{"formula": "boundary diffusion of Ti in fcc Cu along the Σ11 (113)[1-10] symmetric tilt boundary", "xc": "r2SCAN", "remark": "this method missed its lab check", "Ti–V pair migration energy along [1-10] (Cu sites) [eV]": 0.72, "Ti–V pair migration energy along [33-2] (Cu sites) [eV]": 1.06}